Calculated properties

Q: What does r2SCAN give for ordered W0.75Mo0.25 (space group P4/mmm, no. 123)?
A: The phonon-limited in-plane resistivity ρab at 300 K is 5.454 μΩ·cm, the phonon-limited resistivity along the c axis at 300 K is 5.444 μΩ·cm, the dimensionless electron–phonon coupling λel-ph is 0.297 and the electronic mean free path ℓ at 300 K is 16.44 nm.